PBEsol (partly with r2SCAN force constants) + T-matrix and Boltzmann transport predicts that interstitial Al in 4H-carborundum (P63mc) (4H, q = +3, n_def = 1×10²⁰ cm⁻³, T = 300 K, RTA without phonon-carrier scattering) (remark: the same calculation in r2SCAN missed its lab check on dopants that give free carriers; the defect's scattering is probably a little low) has a phonon frequency f_50 at 50% of the accumulated κ_ph of 3.5 THz and a phonon mean free path ℓ at which the normalised accumulated κ is 50% of 1100 nm.
r2SCAN + T-matrix and Boltzmann transport predicts that a Li-for-In substitution in rhombohedral ZnInGaO4 (IGZO) (R3m) (ordered cell, defect charge -2, defect density 1e20 cm⁻³, relaxation time approximation at 300 K, scattering by free carriers not included) (remark: this method missed its lab check on dopants that give free carriers; the defect's scattering is probably a little low; the real, disordered material conducts heat much less well; rough, as an atom is too loosely held to be harmonic) has a phonon frequency f_50 at 50% of the accumulated κ_ph of 1.4 THz and a phonon mean free path ℓ at which the normalised accumulated κ is 50% of 230 nm.